We ran MS-B86bl on IrRu7 [Fm-3m] (remark: doubtful: it includes the strain energy of another functional's geometry) and found that its E<sub>form</sub> is 0.06 eV per atom.
We ran PET-OMAD-S (machine-learned potential) on VMo3B4 [P-1] and found that its E<sub>form</sub> is -0.64 eV per atom.
We ran optPBE-vdW on Mn<sub>8</sub>Ga [I4/mmm] (remark: doubtful: it includes the strain energy of another functional's geometry) and found that its E<sub>form</sub> is 0.02 eV per atom.
We ran LAK on InAl<sub>2</sub>NSb<sub>2</sub> [Cm] (remark: doubtful: it includes the strain energy of another functional's geometry) and found that its E<sub>form</sub> is -0.26 eV per atom.